Computed values

MoIrB (Pnma, no. 62) by r2SCAN -> computed electronic band gap 0.00 eV
CsW<sub>2</sub>O<sub>6</sub>F (C2, no. 5) by HSE06 -> computed electronic band gap 4.52 eV
CsScWO3F4 (P1) by HSE06 -> computed electronic band gap 4.64 eV
hexagonal close-packed magnesium metal by r2SCAN+rVV10 -> computed electronic band gap 0.00 eV [experiment: band gap = 0 eV (hex, a metal, no gap)]
K<sub>8</sub>Ba<sub>8</sub>BiNb<sub>7</sub>S<sub>32</sub> (Pm, no. 6) by HSEsol -> computed electronic band gap 2.17 eV
(H<sub>3</sub>O)<sub>8</sub>Sn<sub>3</sub>(XeCl<sub>4</sub>)Cl<sub>20</sub>·32H<sub>2</sub>O (P-1, no. 2), spin-restricted by r2SCAN+rVV10 -> computed electronic band gap 0.39 eV
Zr<sub>3</sub>AgHg<sub>2</sub> (Cmmm, no. 65) by r2SCAN -> computed electronic band gap 0.00 eV
Lu11AgTa4O28 (P1), no spin by r2SCANh -> computed electronic band gap 1.91 eV
La<sub>16</sub>Ir<sub>15</sub>SbO<sub>48</sub> (P-1, no. 2) by r2SCANh -> computed electronic band gap 1.52 eV
Cs<sub>2</sub>RbAl<sub>2</sub>AsSe<sub>3</sub> (Pmn2<sub>1</sub>, no. 31) by HSE06 -> computed electronic band gap 0.42 eV
CsBa2TcO6 (P21/c) by HSE06 -> computed electronic band gap 2.42 eV
CsAlO2 (Fd-3m) by r2SCAN+rVV10 -> computed electronic band gap 5.39 eV